First-principles data

* (O₂)_i in a-InZnO (In:Zn = 1:5), charge -1, as a superoxide ion, with O bonded to Zn at 2.05 Å, Zn at 2.38 Å, and O bonded to Zn at 2.10 Å, Zn at 2.18 Å: r2SCAN meta-GGA (remark: a learned potential made the glass) d(O–O) 1.324 angstrom, ω_max of the defect (harmonic, host fixed) 1168 cm^-1, average Bader charge of those O atoms -0.41 e
* interstitial oxygen in amorphous indium gallium oxide (In:Ga = 3:1), charge 0, as a peroxide ion, with O bonded to Ga at 1.96 Å, In at 2.20 Å, and O bonded to Ga at 1.88 Å, In at 2.56 Å: r2SCAN meta-GGA (remark: a learned potential made the glass) d(O–O) 1.488 angstrom, ω_max of the defect (harmonic, host fixed) 878 cm^-1, average Bader charge of those O atoms -0.71 e
* interstitial molecular O₂ in amorphous In-Ga-Zn-O with In:Ga:Zn of 1:3:6, charge -1, as a superoxide ion, with O bonded to Zn at 2.28 Å, and O bonded to Zn at 2.16 Å: r2SCAN meta-GGA (remark: a learned potential made the glass) d(O–O) 1.324 angstrom, ω_max of the defect (harmonic, host fixed) 1155 cm^-1, average Bader charge of those O atoms -0.41 e
* oxygen interstitial (O_i) in a-In-Ga-Zn-O with In:Ga:Zn = 1:4:1, charge 0, as a peroxide ion, with O bonded to Ga at 1.89 Å, In at 2.11 Å, and O bonded to Ga at 1.94 Å, Zn at 2.10 Å: r2SCAN meta-GGA (remark: a learned potential made the glass) d(O–O) 1.447 angstrom, ω_max of the defect (harmonic, host fixed) 942 cm^-1, average Bader charge of those O atoms -0.71 e
* interstitial O in amorphous InGaZnO4, charge 0, as a peroxide ion, with O bonded to Ga at 1.86 Å, and O bonded to Zn at 2.01 Å, In at 2.15 Å: r2SCAN meta-GGA (remark: a learned potential made the glass) d(O–O) 1.477 angstrom, ω_max of the defect (harmonic, host fixed) 899 cm^-1, average Bader charge of those O atoms -0.70 e
* oxygen interstitial (O_i) in a-In-Ga-Zn-O with In:Ga:Zn = 2:3:1, charge 0, as a peroxide ion, with O bonded to Ga at 1.91 Å, In at 2.13 Å, and O bonded to Zn at 2.05 Å, In at 2.25 Å, In at 2.62 Å: r2SCAN meta-GGA (remark: a learned potential made the glass) d(O–O) 1.532 angstrom, ω_max of the defect (harmonic, host fixed) 812 cm^-1, average Bader charge of those O atoms -0.72 e
* (O₂)_i in a-GaZnO (Ga:Zn = 1:1), charge 0, as a triplet O2 molecule, with O bonded to no metal, and O bonded to no metal: r2SCAN meta-GGA (remark: a learned potential made the glass) d(O–O) 1.214 angstrom, ω_max of the defect (harmonic, host fixed) 1511 cm^-1, average Bader charge of those O atoms -0.07 e
* interstitial oxygen in amorphous indium gallium oxide (In:Ga = 2:1), charge 0, as a peroxide ion, with O bonded to Ga at 2.03 Å, In at 2.17 Å, In at 2.58 Å, and O bonded to Ga at 2.13 Å, In at 2.23 Å: r2SCAN meta-GGA (remark: a learned potential made the glass) d(O–O) 1.480 angstrom, ω_max of the defect (harmonic, host fixed) 889 cm^-1, average Bader charge of those O atoms -0.72 e